Simulation summary

crystal, system, functional, remark, result
WSe2, "recoiling W atom, 2H polytype, bonded to 6 Se, 150-atom cell at 0 K, at r2SCAN+rVV10's lattice, kicked along [-0.32 1 -0.68 -0.47], 16° from pointing at a bonded neighbour, on a line that passes 0.7 Å from the Se atom 2.4 Å ahead", r2SCAN molecular dynamics, "not checked against measurements; an atom ends near the limit at which its site counts as vacant; the damage lies in a narrow window, as a stronger kick left none", displacement threshold energy Ed for creating a Frenkel pair of any atom 37.4 eV
ordered In₀.₅Ga₀.₅As, "primary knock-on gallium atom, CuAu-ordered zinc blende structure, bonded to 4 As, 144-atom cell at 0 K, kicked along [0.32 -1 -0.62], 23° from pointing at a bonded neighbour, on a line that passes 1.0 Å from the As atom 2.3 Å ahead", r2SCAN molecular dynamics, not checked against measurements, threshold displacement energy for any permanent damage 23.7 eV; displacement threshold energy Ed for creating a Frenkel pair of any atom 23.7 eV